Computed values

According to r²SCAN, a Ga atom (bonded to 5 O; 3.75 Å from the defect) at interstitial H (charge -1; as a hydroxyl; nearest metals Ga at 2.4 Å, Ga at 2.6 Å, Ga at 2.8 Å, Ga at 2.8 Å and Ga at 2.9 Å) in amorphous Ga<sub>2</sub>O<sub>3</sub> (remark: not checked against measurements; a learned potential made the glass; metals trap two of the electrons; without the cell's charged background, about 0.2 eV higher per unit of positive charge; with the core hole its sign may differ) has an initial-state Ga 1s binding energy relative to the average for gallium in the defect-free film of 0.33 eV and an initial-state Ga 1s core-level shift (CLS) from the same atom's binding energy in the pristine structure of 0.11 eV.